DFT results

crystal  case  theory  remark  result
amorphous In-Ga-Zn oxide (In:Ga:Zn = 2:3:1)  O atom (neighbours Ga at 1.80 Å (which has 4 O), In at 2.08 Å (5 O), In at 2.12 Å (6 O); 4.0 Å from the defect) at an O vacancy holding two H (charge 0; as two H on metals; the missing O was bonded to 1 In and 2 Ga; nearest metals In at 1.9 Å, Ga at 2.0 Å, Ga at 2.5 Å, Ga at 3.2 Å and Ga at 3.6 Å)  LAK ΔSCF on r²SCAN geometries  not checked against measurements; a learned potential made the glass; includes a lasting rearrangement of the glass  O 1s core-level binding energy shift relative to the O average in the defect-free film -0.03 eV
amorphous phase of In-Ga-Zn-O with 1:1:2 cation stoichiometry  O atom (of a hydroxyl; neighbours Zn at 2.00 Å (which has 4 O), Zn at 2.05 Å (3 O), Zn at 2.05 Å (6 O); H at 0.980 Å; 0.98 Å from the defect) at interstitial H (charge -1; as a hydroxyl; nearest metals Zn at 2.5 Å, Zn at 2.5 Å, Zn at 2.7 Å, Ga at 2.8 Å and In at 3.1 Å)  LAK ΔSCF on r²SCAN geometries  a learned potential made the glass; it may ionize in a larger cell; metals trap two of the electrons, and in HSE06 such forms are almost never as stable as charge +1; includes a lasting rearrangement of the glass; without the cell's charged background, about 0.2 eV higher per unit of positive charge  O 1s core-level binding energy shift relative to the O average in the defect-free film 0.80 eV
bare Al(111) surface  O atom (bonded to C, and to Al of the surface) of intact adsorbed hexafluoroacetylacetone (enol), coverage 0.91 per nm²  r²SCAN ΔSCF on r²SCAN+rVV10 geometries  not checked against measurements  core-level O 1s binding-energy shift (relative to O bonded to C in gaseous Hhfac, after adding the adsorbate-free surface's work function) -3.23 eV; initial-state part of the O 1s shift (relative to O bonded to C in gaseous Hhfac, after adding the adsorbate-free surface's work function) -1.00 eV; final-state (screening) part of the O 1s shift (relative to O bonded to C in gaseous Hhfac, after adding the adsorbate-free surface's work function) -2.23 eV
hexagonal La$_{2}$O$_{3}$  hydrogen interstitial next to lanthanum-site zirconium, charge 0, on the O site with 4 La at 2.37 to 2.45 Å, atom: O with 4 La at 2.31 to 2.58 Å and 3 O at 2.85 to 2.88 Å, part of the defect  r²SCAN ΔSCF  such values missed their lab check  ΔE$_{B}$(O 1s) relative to the perfect-crystal O site average -0.17 eV; initial-state O 1s binding-energy shift with respect to the O site average in the pristine crystal -0.30 eV; core-hole screening component of the O 1s XPS chemical shift with respect to the mean over oxygen sites in the defect-free crystal 0.13 eV
hydroxylated β-Ga$_{2}$O$_{3}$(010) at a terminal OH coverage of 5.8 nm⁻² and a bridging OH coverage of 5.8 nm⁻²  O atom (in C2H3O2; bonded to C, and to Ga of the surface; one of 2 alike) of the adsorbed product of the step OH* + AcOH → OAc* + H2O, coverage 0.73 per nm²  PBEsol ΔSCF on r²SCAN+rVV10 geometries  not checked against measurements; the product may have lower forms  O 1s binding energy minus that of O bonded to C in gaseous AcOH -1.22 eV
m-HfO$_{2}$  hafnium-site yttrium next to oxygen-site sulfur, charge +1, on the O site with 3 Hf at 2.04 to 2.14 Å, atom: O with 1 S at 1.71 Å, 2 Hf at 2.12 to 2.52 Å and 1 Y at 2.23 Å, 1.7 Å from the defect  PBEsol ΔSCF on r²SCAN geometries  such values missed their lab check  oxygen 1s core-electron binding energy minus its value at the same site in the defect-free lattice 1.92 eV; ΔE$_{B}$(O 1s) relative to the perfect-crystal O site average 1.69 eV
amorphous In-Ga-O with In:Ga = 1:1  O atom (neighbours Ga at 1.84 Å (which has 4 O), In at 2.08 Å (5 O), In at 2.14 Å (5 O); 3.66 Å from the defect) at an O vacancy (charge +2; the missing O was bonded to 1 In and 2 Ga; nearest metals Ga at 1.7 Å, Ga at 1.8 Å, In at 2.1 Å, Ga at 2.9 Å and Ga at 3.2 Å)  r²SCAN ΔSCF  not checked against measurements; a learned potential made the glass; includes a lasting rearrangement of the glass; without the cell's charged background, about 0.2 eV higher per unit of positive charge  O 1s core-level binding energy shift relative to the O average in the defect-free film 0.24 eV
amorphous phase of In-Ga-Zn-O with 1:3:2 cation stoichiometry  O atom (neighbours Ga at 1.88 Å (which has 4 O), Zn at 1.99 Å (4 O), Zn at 2.08 Å (5 O), Zn at 2.20 Å (4 O); 2.79 Å from the defect) at an O vacancy (charge 0; the missing O was bonded to 2 In and 2 Zn; nearest metals Zn at 1.4 Å, In at 1.8 Å, Zn at 2.3 Å, In at 3.1 Å and Zn at 3.2 Å)  r²SCAN ΔSCF  not checked against measurements; a learned potential made the glass  O 1s core-level binding energy shift relative to the O average in the defect-free film 0.13 eV
amorphous phase of In-Ga-Zn-O with 3:2:1 cation stoichiometry  O atom (neighbours In at 2.11 Å (which has 6 O), In at 2.16 Å (6 O), Zn at 2.27 Å (5 O), In at 2.32 Å (6 O)), defect-free, quenched sample 3  HSE06 ΔSCF on r²SCAN geometries  not checked against measurements; a learned potential made the glass  O 1s core-level binding energy shift relative to the O average in the defect-free film -0.49 eV
4H-SiC(000-1) with a full monolayer of hydrogen atop the surface carbon atoms  O atom (in HO2; bonded to H and O) of reacted O2 (turned into HO2 (with H from the slab, on C)), coverage 1.02 per nm²  HSE06 ΔSCF on r²SCAN+rVV10 geometries  not checked against measurements; other products may be lower; less sure, as electrons probably drifted into a level that the hole pulls down  E$_{B}$(O 1s) − E$_{B}$(O 1s of O bonded to 2 H in gas-phase H$_{2}$O) -3.63 eV
m-ZrO$_{2}$(010) with TiN(001) top and bottom electrodes and 5.5 additional O atoms per nm²  O atom (bonded to 2 Ti at 1.94 to 2.07 Å and 1 Zr at 2.01 Å; 2.7 Å from the defect's centre; 1.7 Å into the monoclinic ZrO2(010) from the electrode's outer plane) at F on O's site (2.0 Å into the monoclinic ZrO2(010) from the electrode's outer plane) in a stack  r²SCAN ΔSCF  atoms' shifts narrowly missed their lab check; one small model of the interface; the shift's zero is unsure by a few tenths of an eV  O 1s core-level shift relative to the mean binding energy 3 to 5.5 Å from the metal in defect-free monoclinic ZrO$_{2}$(010) -0.70 eV
melt-quenched amorphous InGaZnO$_{4}$ (quench rate 3 K/ps)  O atom (neighbours Ga at 1.85 Å (which has 5 O), Zn at 2.15 Å (4 O), In at 2.23 Å (6 O), In at 2.25 Å (5 O); 2.44 Å from the defect) at an O vacancy (charge +2; the missing O was bonded to 2 In and 1 Ga; nearest metals Ga at 2.3 Å, In at 2.5 Å, Zn at 2.6 Å, In at 2.9 Å and Zn at 3.2 Å)  HSE06 ΔSCF on r²SCAN geometries  not checked against measurements; a learned potential made the glass; includes a lasting rearrangement of the glass; without the cell's charged background, about 0.2 eV higher per unit of positive charge  O 1s core-level binding energy shift relative to the O average in the defect-free film 0.40 eV
amorphous In-Zn-O with In:Zn = 2:1  O atom (neighbours Zn at 1.91 Å (which has 5 O), Zn at 1.96 Å (4 O), In at 2.12 Å (5 O); 2.52 Å from the defect) at interstitial H (charge -1; as H on metal; nearest metals Zn at 1.8 Å, In at 1.9 Å, Zn at 2.3 Å, Zn at 2.9 Å and In at 3.5 Å)  r²SCAN ΔSCF  not checked against measurements; a learned potential made the glass; usually not the lowest form at this charge; without the cell's charged background, about 0.2 eV higher per unit of positive charge  O 1s core-level binding energy shift relative to the O average in the defect-free film -0.43 eV
non-crystalline Al$_{2}$O$_{3}$ layer over a non-crystalline InGa$_{3}$Zn$_{2}$O$_{8}$ underlayer  O atom (bonded to 1 Al at 1.76 Å, 1 Zn at 2.00 Å and 1 In at 2.11 Å; 2.4 Å from the defect's centre; 1.8 Å into the amorphous InGa3Zn2O8 from the interface) at N on O's site with added H (charge +4; spin moment 2 μB; 0.4 Å into the amorphous InGa3Zn2O8 from the interface) in a stack  PBEsol ΔSCF on HSE06 geometries  atoms' shifts narrowly missed their lab check; one small model of the interface; the mean of any spin-split line; includes a wider rearrangement of the stack; an unsure alignment  O 1s chemical shift relative to the same atom in the absence of the defect 0.66 eV
nitrided SiO$_{2}$ film on the polar 4H-SiC surfaces  O atom (bonded to 2 Si at 1.60 to 1.71 Å with an angle of 128°; 2.2 Å from the defect's centre; 4.1 Å into the amorphous SiO2 from the interface at the Si face (0001) of 4H-SiC) at interstitial H (charge -1; 2.1 Å into the amorphous SiO2 from the interface at the Si face (0001) of 4H-SiC) in a stack  r²SCAN ΔSCF on HSE06 geometries  atoms' shifts narrowly missed their lab check; one small model of the interface  O 1s CLS vs. mean BE inside defect-free a-SiO$_{2}$ -2.10 eV
amorphous In-Zn-O with In:Zn = 1:2  O atom (neighbours Zn at 1.93 Å (which has 4 O), Zn at 1.96 Å (4 O), In at 2.16 Å (6 O), Zn at 2.28 Å (5 O); 3.98 Å from the defect) at an O vacancy (charge 0; the missing O was bonded to 1 In and 3 Zn; nearest metals Zn at 1.5 Å, Zn at 1.7 Å, Zn at 1.8 Å, In at 2.8 Å and In at 2.9 Å)  HSE06 ΔSCF on r²SCAN geometries  not checked against measurements; a learned potential made the glass  O 1s core-level binding energy shift relative to the O average in the defect-free film -0.18 eV